Computed values

cubic antiperovskite Ca3BiN
functional: r2SCAN+rVV10
vertical energy gap from the conduction band edge to the next band up: 0.00 eV
smallest energy separation to the next band among states near the valence band maximum: 0.00 eV
hole effective mass in the lightest direction: 0.27 m_e
highest hole effective mass in any crystal direction: 0.27 m_e
depth of the highest opposite-spin valence state below the valence band maximum: 0.00 eV
splitting between the top two valence bands at the VBM: 0.00 eV

HfZrO4 in P-1
functional: evGW0 from r2SCAN
minimum vertical QP gap in eigenvalue-only self-consistent GW with fixed W (evGW0): 6.10 eV

Na2SnF6 in P42/mnm
functional: DFT-HSE06
ΔHf: -2.81 eV atom⁻¹

CsNdO2 in P63/mmc
functional: DFT-r2SCAN
K0: 76 GPa

VCu63 in Fm-3m
functional: DFT-r2SCAN
K0: 162 GPa

AgAuCl4(11-2) surface in C2/c
functional: r2SCAN+D4
remark: perhaps lowered by a distortion
surface energy: 0.21 J m⁻²

Sr16BeZn7P16 in P1
functional: HSEsol
ΔHf: -1.05 eV atom⁻¹

Ta3W in Immm
functional: DFT-r2SCAN
calculated density: 17.30 g/cm3
energy relative to competing phases: -2 meV atom⁻¹
energy of cohesion: 8.02 eV atom⁻¹
N(EF): 0.86 per eV per atom